{"formula": "amorphous SiBCN with 8% H (modelled as Si28B24N54C8H10)", "case": "one N2 molecule, at one cell's bottleneck, in a ring of 8 Si, 3 B and 11 N atoms, centred 1.91 Å from the nearest atom of the undisturbed glass, closest contact N to H 2.21 Å", "xc": "r²SCAN+rVV10", "remark": "not checked against measurements; the glass is a bond-switching model; for the intact gas, which may also react with the glass; counted from a lower form of the glass", "ETS − E_min for diffusion (TS: highest point of the easiest path through the glass, min: lowest-energy site) [eV]": 1.51}